Task: estimate the r²SCAN+rVV10 result for a gain peak (mostly the O-H stretch of OH bonded to two Hf; the higher in wavenumber of 2 such) in the infrared difference spectrum (after less before, reacting groups only, field normal to the surface, 20 cm-1 line width) of the step O-H* + O-MoO2Cl* → (O)2MoO2* + HCl (earlier: MoO2Cl2 binds at O-H and loses Cl as HCl) on hydroxylated (001) surface of monoclinic HfO2 with 7.6 bridging OH groups per nm² (in-plane cell area of 1.1 nm²) (remark: not checked against measurements; the product may have lower forms).
Answer: increase in infrared intensity per cell (equivalent single line of the same height) 5.8 km/mol

Q: What does ωB97M-V//ωB97X-D3(BJ) give for the gas-phase protolysis Ti(N(CH3)2)2Cl2 + CH3OH → Ti(N(CH3)2)2(CH3O)Cl + HCl?
A: The Eckart transmission coefficient for the highest-energy transition state at 100 °C is 1.2, the Eckart transmission coefficient for the highest-energy transition state at 200 °C is 1.1, the Eckart transmission coefficient for the highest-energy transition state at 300 °C is 1.1 and the Eckart transmission coefficient for the highest-energy transition state at 400 °C is 1.1.

Q: What does DD-r²SCAN give for a vacancy on the O sublattice in Mg1 O1 (total magnetic moment 1 μB for q = +1 and 0 μB for q = 0) (remark: such barriers missed their lab check, and real ones can be far lower)?
A: The classical electron trapping barrier from configuration-coordinate potential energy curves, defect charge +1 before capture is 1.23 eV and the Marcus-theory energy barrier to electron capture, initial charge +1 is 1.08 eV.

Task: estimate the optB88-vdW//rev-vdW-DF2 result for CH3N(CH3)CH2CH2N on Al-terminated Ni2Al3(10-11) (remark: the same calculation in rev-vdW-DF2 missed its lab check).
Answer: reaction energy to form it from the gases CH4, NH3 and H2 1.57 eV

Q: What does HSE06 on r²SCAN geometries give for a Ga atom (bonded to 4 O; to 5 O without the defect; 3.78 Å from the defect) at an O vacancy (charge +2; the missing O was bonded to 3 In and 1 Zn; nearest metals Zn at 2.4 Å, In at 2.4 Å, In at 2.5 Å, In at 2.7 Å and In at 2.9 Å) in amorphous indium gallium zinc oxide with an atomic ratio of In:Ga:Zn = 1:3:6 (remark: such values missed their lab check; a learned potential made the glass; includes a lasting rearrangement of the glass)?
A: The gallium-71 quadrupolar coupling C_Q is 21.2 MHz.

Q: What does PBE0-D3(BJ)//ωB97X-D3(BJ) give for the gas-phase InCl3···SiH2I2 adduct formed prior to ligand exchange to InCl2I and SiH2ClI (2S+1 = 1) (remark: not checked against measurements)?
A: The enthalpy relative to the separated reactants at 298 K is -46.9 kJ/mol.

Q: What does PBE0-D3(BJ)//ωB97X-D3(BJ) give for the reactant complex of the gas-phase abstraction Ru(MeCp)2 + H → Ru(cyclo[C(CH2)CHCHCHCH])(MeCp) + H2 (doublet spin state) (remark: not checked against measurements)?
A: The enthalpy relative to the separated reactants at 298 K is -0.2 kJ/mol.

Task: estimate the r²SCAN on HSE06 geometries result for an Y-on-Ge substitution complexed with a vacancy on the O sublattice in α-quartz GeO2 (P3_121) (charge 0, spin 1/2, about C1 symmetry, nucleus: Ge with 3 O at 1.77 to 1.82 Å, with the most spin) (remark: this charge is never the stable one).
Answer: ⁷³Ge quadrupolar coupling constant 24.7 MHz and spin density integrated over the atom's Voronoi cell 0.511 electrons